When CsSbO2 (C2/c) is calculated with r2SCAN+rVV10, the incompressibility is 28 GPa. When Ru2Ga2Ge (I4mm) is calculated with r²SCAN, the volume per atom is 14 Å3/atom. We ran r2SCAN+rVV10 on Cd12Hg5GeSe6S12 (Cm) and found that its density is 5.82 g cm⁻³, its E_hull (compound itself excluded from the hull) is 57 meV per atom and its cohesive energy (E_coh) is 2.69 eV/atom. We ran r²SCAN on AlMn3B4 (Pmmm) and found that its formation enthalpy is -0.4 eV/atom. When lead niobate (PbNb2O6) (C2/c) is calculated with r²SCAN, the formation enthalpy is -2.6 eV/atom. When the (0 1 2) surface plane of NbTl3S4 (Pnma) is calculated with r2SCAN+rVV10, the surface energy σ is 0.3 J m-2. When NaWO3 (Im-3) is calculated with r²SCAN, the density is 7.37 g cm⁻³, the E_hull (compound itself excluded from the hull) is -2 meV per atom, the cohesive energy (E_coh) is 5.81 eV/atom and the electronic density of states at the Fermi level N(EF) is 0.21 per eV per atom. When NaLuW (NaLuW2O8) (I-4) is calculated with r²SCAN, the total magnetic moment per atom is 0.0 μB per atom. When TiTaWC3 (Cmcm) is calculated with r²SCAN, the formation enthalpy is -0.6 eV/atom. When AuSr16Tl15Br32Cl16 (P2) is calculated with r2SCAN+rVV10, the theoretical electronic band gap is 3.4 eV. When potassium bismuthate (KBiO3) (Fd-3m) is calculated with the study of doping limits (r2SCAN, against HSE06's band edges), the VBM-referenced Fermi energy at the hole-doping limit is 0.98 eV. When ordered Mg1.5Cd0.5OF3 (R-3) is calculated with r2SCAN+rVV10, the total magnetic moment per atom is 0.0 μB per atom.